Calculated properties

Ir₄BeB₂P(001) in I4/mcm, #140 / PBEsol / vacuum work function 4.99 eV
LiNiSn(101̄2) in P6₃/mmc, #194, no spin / r2SCAN / vacuum work function 4.02 eV
ZrCu2Si2 in I4/mmm, (114) surface / r2SCAN / vacuum work function 4.32 eV
LaNi4Rh in Cmmm, (041) surface / r2SCAN / vacuum work function 3.68 eV
Ti₄Nb₂S₉(0001) in P3̄m1, #164 / r²SCAN+rVV10 / vacuum work function 6.09 eV
α-Y(0001) / r2SCAN / vacuum work function 3.30 eV; vs experiment: Y (hcp, P63/mmc): work function 3.1 eV (polycrystal)
MnSi₂(102) in P4/mmm, #123 / r2SCAN / vacuum work function 4.56 eV
FeRuP(303̄2) in P6̄2m, #189 / r2SCAN / vacuum work function 4.47 eV